Task: estimate the ωB97M-V//ωB97X-D3(BJ) result for gaseous SeBr(NH2) (name: amidobromoselenium).
Answer: Br 4p contribution to the orbital occupied by the extra electron in the fragmented anion 96 % and ⟨r²⟩^(1/2) of the extra electron's orbital in the dissociated anion 1.6 Å

Q: What does ωB97M-V//ωB97X-D3(BJ) give for gaseous CH2FBr (name: bromofluoromethane)?
A: The Br 4p contribution to the orbital occupied by the extra electron in the fragmented anion is 95 % and the ⟨r²⟩^(1/2) of the extra electron's orbital in the dissociated anion is 1.5 Å.